First-principles data

* L21 Ni2ZrAl: HSE06 (remark: not checked against measurements; the lattice has imaginary phonons at 295 K in one or more functionals; this method has a lower state, which isn't used) Fermi surface area summed over both spins 30.7 Å⁻², mean Fermi velocity 4.92 ×10⁵ m/s, density of states at the Fermi level 0.594 states/(eV atom)
* ScPd [Pm-3m]: RPBE (remark: not checked against measurements) Fermi surface area summed over both spins 37.7 Å⁻², mean Fermi velocity 6.64 ×10⁵ m/s, density of states at the Fermi level 0.676 states/(eV atom)
* A15 Mo3Si: HSE06 (remark: not checked against measurements) Fermi surface area summed over both spins 31.8 Å⁻², mean Fermi velocity 7.65 ×10⁵ m/s, density of states at the Fermi level 0.387 states/(eV atom)
* hcp Zn [P63/mmc]: PBEsol (remark: not checked against measurements) Fermi surface area summed over both spins 33.5 Å⁻², mean Fermi velocity 16.0 ×10⁵ m/s, density of states at the Fermi level 0.196 states/(eV atom)
* CaCu5-type SrCu5 [P6/mmm, hexagonal]: LAK (remark: not checked against measurements) Fermi surface area summed over both spins 29.0 Å⁻², mean Fermi velocity 7.39 ×10⁵ m/s, density of states at the Fermi level 0.495 states/(eV atom)
* Pt5AgSi [P4/mmm]: TASK (remark: not checked against measurements) Fermi surface area summed over both spins 36.2 Å⁻², mean Fermi velocity 6.62 ×10⁵ m/s, density of states at the Fermi level 0.665 states/(eV atom)
* hcp Ca [P6_3/mmc, hexagonal]: r²SCAN (remark: not checked against measurements) Fermi surface area summed over both spins 18.6 Å⁻², mean Fermi velocity 5.13 ×10⁵ m/s, density of states at the Fermi level 1.20 states/(eV atom)
* β-MgPd3 [Pm-3m, cubic]: r²SCAN (remark: not checked against measurements) Fermi surface area summed over both spins 37.1 Å⁻², mean Fermi velocity 6.22 ×10⁵ m/s, density of states at the Fermi level 0.909 states/(eV atom)